1. β-Si3N4(0001) (OH: 6.0 nm⁻², NH: 6.0 nm⁻²), band of the N-H stretch of hydrogen-bonded NH bonded to two Si (one mode per cell) at the reacting site before the step O-H* + SiMe3(NMe2) → O-SiMe3* + HNMe2, slab model with a cell area of 1.5 nm²: rev-vdW-DF2 (remark: such values missed their lab check in r2SCAN+rVV10) ν̃_harm 3279 cm-1
2. a-SiO2 surface at a coverage of 4.1 OH/nm², band of the Si-O stretch of OH bonded to Si (mixed with the antisymmetric Si-O stretch of O bonded to two Si; the lower in wavenumber of 2 such; 2 modes per cell) at the reacting site after the step O-H* + O-SiMe2(NMe2)* → (O)2SiMe2* + HNMe2 (earlier: SiMe2(NMe2)2 binds at O-H and loses NMe2 as HNMe2), slab model with a cell area of 1.5 nm²: r2SCAN+rVV10 (remark: such values missed their lab check in r2SCAN+rVV10; one small patch, and a learned potential made the glass; the product may have lower forms) ω_harm (intensity-weighted mean) 981 cm-1, harmonic frequency ω of the deuterated analog (D for H) 986 cm-1
3. Si(001)-(2×1):H surface, loss peak (mostly the Sn-H stretch of SnH bonded to three Si) in the infrared difference spectrum (after less before, reacting groups only, field normal to the surface, 20 cm-1 line width) of the step H* + H* → H2(g) (at neighbouring atoms of two dimers in one row (Si-H and Sn-H)), slab model with a cell area of 2.4 nm²: r2SCAN+rVV10 (remark: the product may have lower forms) ν̃_harm 1866 cm-1
4. MgO (Fm-3m), B on Mg's site next to Li on Mg's site, charge 0, Cs symmetry, local vibrational mode: the highest of 4: r²SCAN (remark: its lab check passed, but had no case like this) ν_harm 1203 cm-1, harmonic vibrational frequency with the defect's ¹¹B replaced by ¹⁰B 1247 cm-1
5. uncovered GaN(10-10), band of the rock of CH3 bonded to N (the 2nd highest in wavenumber of 3 such; one mode per cell) at the reacting site after the step SiMe3(NMe2) → SiMe3* + NMe2*, slab model with a cell area of 1.0 nm²: rev-vdW-DF2 (remark: the product may have lower forms) ν̃_harm 1067 cm-1
6. Ru(0001), with a quarter layer of O in hcp hollows (2×2), band of the rock of CH2 bonded to C and two Ru (one mode per cell) at the reacting site after the step ZnEt2 → ZnEt* + Et*, 1.0 nm² cell: r2SCAN+rVV10 (remark: such values missed their lab check in r2SCAN+rVV10; the product may have lower forms) ν̃_harm 533 cm-1, harmonic frequency ω of the deuterated analog (D for H) 406 cm-1
7. (0001)-oriented α-Al2O3 with a bare surface, gain peak (mostly the symmetric N-C stretch of CH3 bonded to N) in the infrared difference spectrum (after less before, reacting groups only, field normal to the surface, 20 cm-1 line width) of the step SiMe2(NMe2)2 → SiMe2(NMe2)* + NMe2*, slab model with a cell area of 1.4 nm²: r2SCAN+rVV10 (remark: such values missed their lab check in r2SCAN+rVV10; other bonds also changed, which the equation doesn't show; the product may have lower forms) ν̃_harm 1001 cm-1
8. a-InGaZnO4 surface at a coverage of 6.9 OH/nm², band of the twist of SiH2 bonded to two O (one mode per cell) at the reacting site after the step O-SiH2(NHtBu)* + H2O → O-SiH2(OH)* + tBuNH2 (earlier: SiH2(NHtBu)2 binds at O-H and loses NHtBu as tBuNH2), slab model with a cell area of 1.2 nm²: r2SCAN+rVV10 (remark: such values missed their lab check in r2SCAN+rVV10; one small patch, and a learned potential made the glass; the product may have lower forms) ν̃_harm 780 cm-1, harmonic frequency ω of the deuterated analog (D for H) 586 cm-1
9. bare (111)-oriented Ir, band of the rock of CH3 bonded to Si (mixed with the antisymmetric Si-C stretch of CH3 bonded to Si; the 2nd highest in wavenumber of 3 such; 2 modes per cell) at the reacting site after the step SiHMe3 → SiMe3* + H*, slab model with a cell area of 1.0 nm²: PBEsol (remark: such values missed their lab check in r2SCAN+rVV10; the product may have lower forms) ω_harm (intensity-weighted mean) 705 cm-1
10. zinc-blende AlAs (F-43m), vacancy–O defect pair (VAl–OAs), charge -2, C3v symmetry, local vibrational mode: the highest of 4, 2-fold degenerate: PBEsol at r2SCAN's lattice harmonic mode frequency ω (64-site supercell, Brillouin zone sampled at one point) 460 cm-1
11. 2H-WSe2 (P6_3/mmc), O–Cl defect pair (OSe–ClSe), 2H polytype, at the measured lattice, charge +1, C3v symmetry, local vibrational mode: the highest of 4: PBEsol ν_harm 511 cm-1
12. hydroxylated monoclinic HfO2(001), with 7.6 bridging OH per nm², band of the bend of OH bonded to two Hf and Mo (the lower in wavenumber of 2 such; one mode per cell) at the reacting site before the step O-H* + O-MoO2Cl* → (O)2MoO2* + HCl (earlier: MoO2Cl2 binds at O-H and loses Cl as HCl), 1.1 nm² cell: r2SCAN+rVV10 (remark: such values missed their lab check in r2SCAN+rVV10; less sure, as it couples to atoms that were held) ν̃_harm 603 cm-1